Computed values

## TaMo2CN2 (P-6m2), (11-20) surface, 8.7 Å film
DFT-PBEsol results
work function: 4.49 eV

## Au2Sc2Mg (P4/mbm), (100)-oriented surface, 19.1 Å thick film
optB86b-vdW results
work function: 3.74 eV

## RbO2 (rubidium superoxide) (C2/c), (010)-oriented surface, 4.5 Å thick film
DFT-r2SCAN results
work function: 3.54 eV

## BSi2P (I-42d), (110)-oriented surface, 5.3 Å thick film
DFT-HSE06 results
work function: 4.77 eV

## TiZrMg2, slab model of the (110) surface, roughly 8 angstroms thick
DFT-r2SCAN results
work function: 3.58 eV

## AgPdPtB (R3m), (11-20)-oriented surface, 9.2 Å thick film
r²SCAN+SOC results
work function: 4.62 eV

## ZrCr2Al4 (I4/mmm), (101) surface, 3.9 Å film
DFT-PBEsol results
work function: 4.40 eV

## Sn2AgPdLa (P4/nmm), (100)-oriented surface, 6.8 Å thick film
rMS-RPBEl results
work function: 3.68 eV

## NiYb2BaO5, slab model of the (100) surface, ~7 Å thick, outermost Ni replaced by Pt
DFT-PBEsol results
remark: doubtful
work function: 3.80 eV

## BiInAu2Ba (I-4m2), (100)-oriented surface, 9.4 Å thick film
DFT-PBEsol results
work function: 3.74 eV

## InGaAlSb3 (Amm2), (110) surface, 8.2 Å film
DFT-r2SCAN results
remark: doubtful: the cells may differ in a second way, such as a distortion that only some of them made, so their differences needn't come from the stated change
work function: 4.43 eV

## Al3Ni5 (Pbam), (100)-oriented surface, 9.9 Å thick film
DFT-PBEsol results
work function: 4.49 eV

## In2AuPd8 (C2/m), (001)-oriented surface, 12.1 Å thick film
DFT-r2SCAN results
work function: 4.42 eV

## Rh3Ir (I4/mmm), (100)-oriented surface, 9.5 Å thick film
rev-vdW-DF2 results
work function: 5.53 eV

## In6Ag7 (R-3m), (10-11)-oriented surface, 14.4 Å thick film
DFT-PBEsol results
work function: 4.26 eV

## Sn2Ca2AsP, slab model of the (110) surface, ~12 Å thick, outermost Ca replaced by Sr
HISS+SOC results
work function: 3.78 eV

## Bi2Ca3NaH (Immm), (100)-oriented surface, 6.9 Å thick film
DFT-PBEsol results
work function: 3.48 eV

## GaAu5Ba2 (I4mm), (100)-oriented surface, 9.8 Å thick film
DFT-PBEsol results
work function: 3.85 eV

## AgAl3 (P4/nmm), (110) surface, 8.1 Å film
mBEEF results
work function: 4.62 eV

## CuRuYLa (F-43m), (110)-oriented surface, 7.3 Å thick film
DFT-PBEsol results
work function: 3.25 eV

## CuTi2H2 (I4/mmm), (100)-oriented surface, 9.3 Å thick film
DFT-PBEsol results
work function: 3.95 eV

## ZnAu2Ni, slab model of the (110) surface, ~8 Å thick, outermost Au replaced by Cu
DFT-r2SCAN results
work function: 4.46 eV

## In2AgNi2 (P3m1), (11-20)-oriented surface, 4.3 Å thick film
DFT (LDA) results
work function: 4.57 eV

## Pd3Pt5 (P4/mmm), (110)-oriented surface, 9.8 Å thick film
r²SCAN+rVV10 results
work function: 5.51 eV